{"compound": "CN adlayer/TiSi(210) (Si-terminated, b < c < a)", "system": "simulation cell of 0.97 nm² in the surface plane", "method": "RPBE//rev-vdW-DF2", "remark": "not checked against measurements; at best metastable in rev-vdW-DF2; a forced packing, past saturation", "average formation energy ΔE_form per adsorbed species at 13.3 adsorbates/nm², with gaseous CH4, NH3 and H2 as references [eV]": 4.00}
{"compound": "nitrogen substituting for oxygen in amorphous InGaZnO4", "system": "at an O site originally bonded to In at 2.06 Å, Zn at 2.16 Å, In at 2.21 Å, In at 2.24 Å, Fermi level at the conduction band minimum, against ½N2 and ½O2", "method": "DFT-r2SCAN", "remark": "a learned potential made the glass; not checked against measurements, and a related check on crystals missed; one site in one model; the holes would rather be in the valence band", "E_f (q = +1) [eV]": 6.24}
{"compound": "product complex for the gas-phase ligand-exchange reaction InF3 + AlCl3 → InClF2 + AlCl2F", "system": "in the singlet electronic state", "method": "PBE0-D3(BJ)//ωB97X-D3(BJ)", "remark": "not checked against measurements", "ΔH_298 with respect to the isolated reactants [kJ/mol]": -291.5}
{"compound": "cyclo[CCH2CH2CHCHCH2CH2CH]* + O* → cyclo[CCH2CH2CCHCH2CH2CH]* + OH* on Ir(211)", "method": "optB88-vdW//rev-vdW-DF2", "remark": "the same calculation in rev-vdW-DF2 missed its lab check", "ETS − EIS, with the reactants adsorbed separately as the initial state [eV]": 1.73}
{"compound": "(111)-oriented polar orthorhombic HfO2 (space group Pca2_1) between short-circuited molybdenum-terminated MoN(0001) electrodes", "system": "6 cation layers, mismatch taken up by straining the NiAs-type MoN, abrupt interfaces, no domain walls, P = 0 taken at cubic fluorite", "method": "r2SCAN+rVV10", "remark": "the same calculation in HSE06 missed its lab check; the electrode is strained by up to 5.9%", "electron SBH at the interface on the tail side of the polarization vector [eV]": 1.67, "electron Schottky barrier height with polarization pointing toward the interface [eV]": 1.58, "p-type SBH (polarization away from the interface) [eV]": 3.27, "hole barrier Φh at the interface with positive bound polarization charge [eV]": 3.36}
{"compound": "gaseous SiF3(OEt)", "system": "name: ethoxytrifluorosilane", "method": "B2GP-PLYP-D3(BJ)//ωB97X-D3(BJ)", "remark": "not checked against measurements; the ion is at best metastable; a dipole-bound anion wouldn't show in this basis", "EA_ad [eV]": -0.83}
{"compound": "In-substituted wurtzite GaN (16.7% cation-site substitution)", "system": "(0001) thin film under +3% biaxial strain, one quasirandom Ga40In8N48 supercell", "method": "r2SCAN+rVV10", "remark": "this method missed its lab check", "high-frequency dielectric constant perpendicular to the c axis": 6.06, "ε∞ (E ∥ c)": 6.01}
{"compound": "reaction between surface-bound HCl and O that leaves OH and Cl adsorbed on a δ-Ni2Si(100) surface terminated by nickel (Miller indices for b < a < c)", "method": "r2SCAN+rVV10//rev-vdW-DF2", "remark": "the same calculation in rev-vdW-DF2 missed its lab check", "ETS − EIS, with the reactants adsorbed separately as the initial state [eV]": 0.28}
{"compound": "isolated Y⁰–Y⁰ atom pair", "system": "lowest state found, V(r)/(Z_1Z_2e²/4πε_0r)", "method": "scalar-relativistic r2SCAN", "remark": "not checked against measurements", "φ(r = 1.3 Å)": 0.00356, "φ(r = 1.4 Å)": 0.00255, "φ(r = 1.5 Å)": 0.00181, "φ(r = 1.6 Å)": 0.00127, "φ(r = 1.8 Å)": 0.000581, "φ(r = 2 Å)": 0.000205}
{"compound": "low-cristobalite SiO2 (101) facet terminated by single silanols at 4.9/nm²", "system": "F atom (bonded to Ge; accepting an H bond from O; one of 3 alike) of intact adsorbed GeF4, at a coverage of 0.61/nm²", "method": "r2SCAN ΔSCF on r2SCAN+rVV10 geometries", "remark": "not checked against measurements; at best metastable, as a reacted form is lower", "F 1s XPS chemical shift referenced to the F atom bonded to Ge in the free GeF4 molecule [eV]": -1.70, "F 1s XPS shift due to initial-state effects, relative to Ge-bound F in GeF4 vapor [eV]": -0.63, "final-state contribution to the F 1s core-level shift relative to F bonded to Ge in gas-phase GeF4 [eV]": -1.07}
{"compound": "the aqueous equilibrium [Cu(NH3)3(H2O)2]²⁺ + NH3 ⇌ [Cu(NH3)4(H2O)2]²⁺", "method": "PBE0-D3(BJ)/SMD//B3LYP-D4 with no outer waters", "remark": "the same calculation in ωB97M-V/SMD missed its lab check; the method's mean absolute error on like measurements is 8.8 log units", "base-10 logarithm of the binding constant K at 25 °C": 5.0}
{"compound": "HfF4(100) plus one HfF4 unit", "system": "reaction Hf(hfac)2* + F* + Hhfac(g) → Hf(hfac)3* + HF(g) at the added Hf atom (originally bonded to 6 F), lateral cell area of 1.52 nm²", "method": "HSE06-D3(BJ)//r2SCAN+rVV10", "remark": "not checked against measurements; a state may be metastable; crowded by its periodic images", "ligand uptake energy (negative = exothermic) [eV]": 0.62}
{"compound": "elementary step Mo(NH)I2* → Mo(HI)NI* on β-Mo2N(001) with Mo/N termination", "method": "rev-vdW-DF2", "remark": "this method missed its lab check; the program warned about an electronic state; only an estimate, as no saddle converged; a reactant or product has no intact minimum", "activation barrier relative to the adsorbed reactant [eV]": 2.47}
{"compound": "(0001) face of ruthenium with 25% of its hcp hollows filled by oxygen in a 2×2 superstructure", "system": "C atom (bonded to 3 H and B; C-B 1.61 Å; one of 2 alike) of intact adsorbed BMe3, at a coverage of 0.99/nm²", "method": "RPBE ΔSCF on r2SCAN+rVV10 geometries", "remark": "its lab check passed, but had no case like this", "C 1s core-electron binding energy (CEBE) from EF on a scale anchored to one measured line [eV]": 282.59}
{"compound": "a regular Ga-O bond near the interface of amorphous SiO2 on β-Ga2O3(010)", "system": "1.5 Å into the β-Ga2O3 from interface 1, total charge 0, reaction: Ga-O + H2 → Ga-H + H-O", "method": "RPBE", "remark": "one path at one site in one model; not checked against measurements", "energy of the initial state with respect to the neutral site plus free H2 [eV]": 1.42, "relative energy of the transition state (zero: separated neutral site and H2 gas molecule) [eV]": 2.57, "final-state energy relative to the isolated neutral site and gas-phase H2 [eV]": 1.74}
{"compound": "a-Si2N2O slab carrying 1.7 NH2, 3.4 OH and 3.4 NH per nm² of surface", "system": "etch step (*NH)2(*O)Si(OH) + HF(g) → (*NH)(*O)SiF(OH) + *NH2 (HF breaking the Si-N back bond, with a neighbouring group of the surface as the proton's relay), attack on the 1.70 Å bond of the Si with pre-reaction bonds to O (1.62, 1.66 Å) and N (1.70, 1.73 Å), in a cell of 1.18 nm²", "method": "rev-vdW-DF2//r2SCAN+rVV10", "remark": "not checked against measurements; one patch of a glass that a learned potential made; one site of one small amorphous model; the surface is metastable, as it has a lower form", "energy change on adsorption of the intact reactant (negative if bound) [eV]": -0.81, "reaction energy from separated reactants to product at the most favorable site found [eV]": -1.09}
{"compound": "orthorhombic V3B4", "space_group": "No. 71", "method": "TASK", "remark": "not checked against measurements", "ρ₀λ product along a (constant mean free path approximation) [×10⁻¹⁶ Ω m²]": 8.07, "(ρ₀λ)_b, constant mean free path [×10⁻¹⁶ Ω m²]": 10.2, "(ρ₀λ)_c, constant mean free path [×10⁻¹⁶ Ω m²]": 10.5, "(ρ₀λ)_avg, average over transport directions, constant mean free path [×10⁻¹⁶ Ω m²]": 9.44}
{"compound": "Si0.5Ge0.5(100)(2×1) with one F per dimer atom", "system": "etch step F(g) → F (on the site's own Ge), with the surface's Ge-F parted (the first reaction of F• near the Ge-Si back bond of (*Si)GeF3; once the site has reacted with 2 F2), site with one Ge atom initially bonded to three F (1.70, 1.74, 1.75 Å) and one Si (2.38 Å), 1.22 nm² surface cell", "method": "r2SCAN+rVV10", "remark": "its electronic state is in doubt; one random arrangement of the alloy", "ΔZPE of reaction (separated reactants → product) [eV]": 0.06}
{"compound": "isolated neutral Fe–In diatomic system", "system": "zero of energy at infinitely separated atoms, lowest electronic state obtained", "method": "scalar-relativistic Hartree-Fock", "remark": "not checked against measurements", "potential energy of interaction with the atoms 0.7 Å apart [eV]": 607.6, "potential energy of interaction with the atoms 0.8 Å apart [eV]": 370.6, "potential energy of interaction with the atoms 0.9 Å apart [eV]": 238.7, "potential energy of interaction with the atoms 1 Å apart [eV]": 156.8, "potential energy of interaction with the atoms 1.1 Å apart [eV]": 104.9, "potential energy of interaction with the atoms 1.2 Å apart [eV]": 71.29}
{"compound": "bare TiN(100) slab", "system": "MoCl5 adsorbed on a full inhibitor layer of acetylacetone (enol) (bound by Hacac → C5H7O2* + ½ H2; 3.4 per nm²), lateral cell area: 1.78 nm²", "method": "r2SCAN+rVV10", "remark": "not checked against measurements; the adsorbed precursor is ionized, so this holds only at about one per cell", "adsorption energy for molecular (undissociated) adsorption, negative if favourable [eV]": -2.45}
{"compound": "adsorbed AlH2(acac) on the molybdenum (110) surface", "system": "acac: acetylacetonate", "method": "optB88-vdW//rev-vdW-DF2", "remark": "the same calculation in rev-vdW-DF2 missed its lab check on binding energies; some starts fell apart, so it may be short-lived", "harmonic ΔG_ads at 200 °C, 10 Pa [eV]": -1.93, "harmonic ΔG_ads at 300 °C, 10 Pa [eV]": -1.61, "harmonic ΔG_ads at 400 °C, 10 Pa [eV]": -1.30}
{"compound": "β-Si3N4(0001) slab carrying 6.0 OH and 6.0 NH surface groups per nm²", "system": "reaction O-H* + HfCl4 → O-HfCl3* + HCl at a full inhibitor layer of (dimethylamino)trimethylsilane (bound by SiMe3(NMe2) + H* → SiC3H9* + C2H7N; 2.0 per nm²), A = 1.50 nm², P = 10 Pa", "method": "transition-state theory on HSE06-D3(BJ)//r2SCAN+rVV10", "remark": "not checked against measurements; from a constrained structure, not a true saddle; the slab has a lower form; with estimated vibrations", "activation energy of the reaction from the adsorbed state, from the local Arrhenius slope at 250 °C [eV]": 1.17, "log10(k/s⁻¹) from the adsorbed state at 250 °C": 0.3, "log10 of the probability of reaction per gas-surface collision at 250 °C": -13.0}
{"compound": "gas-phase reaction Ni(EtCp)2 + H2O → Ni(EtCp)(OH) + EtCpH", "method": "PBE0-D3(BJ)", "remark": "not checked against measurements; the saddle lies below the separated products; the barrier from the reactants' complex may be much higher", "one-step activation enthalpy at 298 K relative to the separated reactants [kJ/mol]": 84.7, "entropic term ΔS‡ of the one-step barrier at 298 K and 1 bar, measured from separated reactants [J/(mol K)]": -153}
{"compound": "aqueous oxidation of the Si-Si bond of SiH(OSiH3)(SiH3)-SiH3 (a cluster model of silicon's native oxide) by HO2⁻", "system": "3 extra explicit H2O, [etchant] = 1 M, multistep oxidation pathway", "method": "r2SCAN-D4/SMD//B3LYP-D4", "remark": "this method missed its lab check", "reactant-complex free energy at 25 °C, referenced to the free reactants [kJ/mol]": 22.5, "Gibbs free energy change at 25 °C from the separated reactants to transition state 1 (Si-O bond-forming step) [kJ/mol]": 26.9, "free energy ΔG of the reaction intermediate referenced to infinitely separated reactants (adduct, 25 °C) [kJ/mol]": -1.5, "relative Gibbs energy of TS2 at 25 °C (forming Si-O, breaking Si-Si and O-O, transferring H, separated reactants = 0) [kJ/mol]": -13.3, "G(product complex) − G(separated reactants) at 25 °C [kJ/mol]": -526.0}
{"compound": "ion-pair production in the gas phase (e + W(OH)4 → W(OH)3⁺ + OH⁻ + e)", "method": "CCSD(T)//ωB97X-D3(BJ)", "remark": "not checked against measurements", "thermodynamic threshold energy at 0 K [eV]": 8.94}
{"compound": "gas-phase reaction Al(C2H5)2(EtCp) → Al(C2H5)2(CH3) + cyclo[C(CH2)CHCHCHCH]", "method": "rev-vdW-DF2//PBE0-D3(BJ)", "remark": "the same calculation in ωB97M-V missed its lab check on main-group barriers; a bond opens before this saddle, over an unknown barrier", "ΔH‡(298 K), single step [kJ/mol]": 159.8}
{"compound": "(-111)-oriented monoclinic HfO2 after surface hydroxylation (2.3 × 10¹⁴ terminal and 2.3 × 10¹⁴ bridging OH groups/cm²)", "system": "surface O atom (bonded to H and Hf, and to Sn of the adsorbate; 0.1 Å above the adsorbate-free surface's top heavy atom) beside reacted Sn(NMe2)4 (turned into C8H25N4Sn (with H from the slab, on Hf and O)), at a coverage of 0.76/nm²", "method": "r2SCAN on r2SCAN+rVV10 geometries", "remark": "other products may be lower", "atoms-in-molecules (AIM) charge on O in the ground state [e]": -1.29, "Bader charge of O with the core hole (hole charge included) [e]": -0.82}
{"compound": "breaking of the Si–O bond in the SiO2 model compound SiF3-OSi(OH)3 by the HO2⁻ ion (its O–O bond remaining unbroken) under aqueous conditions", "system": "3 extra explicit H2O, [etchant] = 1 M, associative pathway", "method": "ωB97M-V/SMD//B3LYP-D4", "remark": "this method missed its lab check; the vibrations don't confirm a saddle", "free energy of the fifth transition state (hydrogen transfer) with respect to the isolated reactants at 25 °C [kJ/mol]": -23.3}
{"compound": "Pb substituting for Al at the Σ5 (210)[001] symmetric tilt grain boundary in fcc Al", "system": "one Pb atom per 0.18 nm² of boundary, pulled along its normal at 0 K with the lateral lattice held, 32-site bicrystal 4.0 Å across at its narrowest with boundaries 15 Å apart, strain counted from the clean bicrystal's length", "method": "DFT-r2SCAN", "distance between the Al-Al neighbours that the load stretches most (at 0% strain) [Å]": 2.76, "r_void (largest void, to the closest nucleus) at 0% applied strain [Å]": 2.5}
{"compound": "gas-phase dissociative ionization e⁻ + CuCp(CNMe) → Cu(CNMe) + Cp⁺ + 2 e⁻", "system": "CNMe: methyl isocyanide", "method": "ωB97M-V//ωB97X-D3(BJ)", "remark": "not checked against measurements", "thermodynamic threshold energy at 0 K [eV]": 12.05}
{"compound": "the gas-phase dissociative ionization e⁻ + IrCp(C2H4)(CO) → IrCp(C2H4)⁺ + CO + 2 e⁻", "method": "ωB97M-V//ωB97X-D3(BJ)", "remark": "not checked against measurements; far from the other functionals", "thermodynamic threshold energy at 0 K [eV]": 9.30}
{"compound": "monoclinic HfO2(001) film with Ti3AlC(001) top and bottom electrodes", "system": "Hf atom (bonded to 5 O at 1.97 to 2.29 Å and 1 N at 2.75 Å; bonded to the added N; 2.7 Å into the monoclinic HfO2(001) from the electrode's outer plane) at interstitial N (0.4 Å outside the electrode's outer plane) in a stack", "method": "PBEsol ΔSCF on r2SCAN geometries", "remark": "atoms' shifts narrowly missed their lab check; one small model of the interface; the stack's own moments are left out; a final state screened by an electron from the metal, up to 1 eV under the poorly screened one; the oxide's binding energies are probably too high", "ΔEB(Hf 4f) relative to HfF4 vapor (solid referred to the Fermi level, vapor to the vacuum level) [eV]": -8.73}